First-principles data

Formula, Symmetry, Case, Theory, Remark, Surface energy γ [J/m²]
InGa4P5, R3m, "(11-20) surface, 7.8 Å film", DFT-LDA, doubtful: it includes the strain energy of another functional's geometry, 0.89
Ni2ZrGe2, I4/mmm, "(100) surface, 5.7 Å film", r2SCAN meta-GGA, -, 1.97
Sn6Ni4Y, I-42m, "(0 0 1)-oriented surface, 9.3 Å thick layer", HSE12s, doubtful: it includes the strain energy of another functional's geometry, 0.77
VB, Pnma, "(001) surface, 8.5 Å film", DFT-LDA, doubtful: it includes the strain energy of another functional's geometry, 4.56
TiPd2In, P63/mmc, "(10-10) surface, 11.4 Å film", BEEF-vdW, doubtful: it includes the strain energy of another functional's geometry, 1.47
Ga3Mg, Pm-3m, "(1 1 1)-oriented surface, 11.9 Å thick layer", DFT (PBEsol), -, 0.60
Mo2NbTa, P4/mmm, "(1 1 0)-oriented surface, 4.5 Å thick layer", HSE06 hybrid DFT, doubtful: it includes the strain energy of another functional's geometry, 2.99
Al3Sc2Ge2, C2/m, "(1 0 0)-oriented surface, 9.6 Å thick layer", MACE-MPA-0 (machine-learned potential), -, 1.05
Al2Zn2Au5, C2/m, "(1 1 0)-oriented surface, 8.2 Å thick layer", DFT (PBEsol), -, 1.10
Ga4In3Ge2, P-62m, "(10-10)-oriented surface, 6.3 Å thick layer", r2SCAN meta-GGA, -, 0.41
CoNi2Al4, C2/m, "(100) surface, 8.7 Å film", r2SCAN meta-GGA, -, 1.66
Ga3NP2, Imm2, "(0 1 0)-oriented surface, 5.5 Å thick layer", PBEsol+D3(BJ), doubtful: it includes the strain energy of another functional's geometry, 1.36
Ir3RuLa2, P63/mmc, "(10-10)-oriented surface, 9.4 Å thick layer", PET-OMat-S (machine-learned potential), -, 1.28
CdGeO3 perovskite, Pnma, "(1 0 0)-oriented surface, 10.6 Å thick layer", r2SCAN+D3(BJ)-ATM, "doubtful: the cells may differ in a second way, such as a distortion that only some of them made, so their differences needn't come from the stated change", 1.20
PdPtSi2, P21/m, "(0 1 0)-oriented surface, 5.3 Å thick layer", PET-MAD-S 1.6 (machine-learned potential), -, 1.49
GaCu2Pt5, Pbam, "(1 0 0)-oriented surface, 5.4 Å thick layer", DFT (PBEsol), -, 2.11
NaPoSe2, I41/amd, "(1 0 1)-oriented surface, 10.7 Å thick layer", TM, doubtful: it includes the strain energy of another functional's geometry, 0.29
ZrBe2, P6/mmm, "(11-20)-oriented surface, 9.5 Å thick layer", r2SCAN meta-GGA, -, 2.54
BeZn3SeTe3, Cm, "(010) surface, 10.3 Å film", PBEsol+D3(BJ)+U, doubtful: it includes the strain energy of another functional's geometry, 0.56
AlTiZr2, Fm-3m, "(1 1 0)-oriented surface, 4.8 Å thick layer", TM, doubtful: it includes the strain energy of another functional's geometry, 1.93
IrCr5, P4/mmm, "(1 1 0)-oriented surface, 8.0 Å thick layer", SevenNet-l3i5 (machine-learned potential), -, 3.28
Bi2Sr3O, Cmcm, "(1 1 0)-oriented surface, 7.5 Å thick layer", DFT (PBEsol), -, 0.67
V3SrO8, C2/m, "(1 1 0)-oriented surface, 9.3 Å thick layer", r2SCAN meta-GGA, -, 0.97
LaAsS, Pnma, "(0 1 0)-oriented surface, 9.8 Å thick layer", r2SCAN+D3(BJ)-ATM, -, 1.40